compound & functional & remark & rate per path of hopping in the easiest direction (25 °C) [s⁻¹] & rate per path of hopping in the easiest direction (100 °C) [s⁻¹] & rate per path of hopping in the easiest direction (250 °C) [s⁻¹] & rate per path of hopping in the easiest direction (400 °C) [s⁻¹] \\
\hline
a single Ir adatom on Ta(110) under 3% of biaxial tension & transition-state theory on RPBE with r2SCAN+rVV10's prefactor & not checked against measurements & 0.062 & 29 & 31000 & 1.5e+06 \\
single Ru adatom on a single pseudomorphic layer of Zn on Cu(100) & transition-state theory on r2SCAN+rVV10 & not checked against measurements; the adatom is metastable, as it's lower once it enters or rearranges the surface; the adatom is partly embedded, or the surface buckles under it; functionals disagree on its spin; the added element's arrangement is assumed; the prefactor is assumed, and may be tenfold off & 130 & 23000 & 9.1e+06 & 2.6e+08 \\
a single S adatom on Ru(0001) & transition-state theory on PBEsol with r2SCAN+rVV10's prefactor & the same calculation in r2SCAN+rVV10 missed its lab check on barriers & 18000 & 930000 & 8.4e+07 & 1e+09 \\
single Nb adatom on 1 ML pseudomorphic Nb/Mo(110) & transition-state theory on r2SCAN+rVV10 & not checked against measurements; the added element's arrangement is assumed & 8.5e+07 & 6.3e+08 & 6.2e+09 & 2.2e+10 \\
single Cu adatom on the W(110) surface alloy with 25 at.% Co in the outermost layer & transition-state theory on RPBE with PBEsol's prefactor & not checked against measurements; the added element's arrangement is assumed & 1.7e+06 & 3e+07 & 7.7e+08 & 4.7e+09 \\